| Formula | Symmetry | Case | Functional | Electron effective mass [m0] |
|---|---|---|---|---|
| ScHOSe | No. 11 | - | HSE06 hybrid DFT | 1.10 |
| SnTiZrPb3O9 | No. 8 | (010)-plane biaxial strain: -1.5%, cell clamped out of plane | AM05 | 0.34 |